Simulation summary

GaCrB₂O₆ (R-3) / LAK / max. atomic spin moment ms: 2.875 μ_B
PtHf₂Se₄Te₂, Pt_Se× center (site 3 of 4) in a sheet, 27-atom host supercell / HSE / height difference Δz between the highest and lowest atoms: 3.442 Å / average outward displacement of the defect's nearest neighbors: 0.003 Å / largest displacement magnitude among host-lattice atoms: 0.093 Å
GaGeSb (R-3m) / GGA-PBEsol / DOS near EF (about ±0.4 eV): 0.132 states/eV per atom
chalcopyrite-type SnZnSb₂, Ta_Sn center, site fraction 1/8 / GGA-PBEsol / total spin magnetic moment of the cell: 0.926 μ_B / max. atomic spin moment ms: 0.471 μ_B